{"formula": "an O vacancy near the interface of nitrided SiO2 on the polar faces of 4H-SiC", "case": "0.4 Å into the amorphous SiO2 from interface 1, the Si face, (0001), of 4H-SiC against nitrided SiO2, total charge 0, reaction: Si-Si + NH3 → Si-NH2 + H-Si", "xc": "r2SCAN", "remark": "one path at one site in one model; an end point may not be fully relaxed; may include a change elsewhere in the stack; the path dips below its start; not checked against measurements", "energy change from the isolated neutral site and gaseous NH3 to the initial state [eV]": 0.04}
{"formula": "near-interface Ga-O bond in amorphous SiO2/β-Ga2O3(-201)", "case": "0.0 Å into the β-Ga2O3 from interface 1, total charge 0, reaction: Ga-O + NH3 → Ga-NH2 + H-O", "xc": "RPBE", "remark": "one path at one site in one model; not checked against measurements", "energy change from the isolated neutral site and gaseous NH3 to the initial state [eV]": 1.57, "TS energy referenced to the separated reactants, neutral site and gas-phase NH3 [eV]": 2.24, "final-state energy relative to the isolated neutral site and gas-phase NH3 [eV]": 1.59}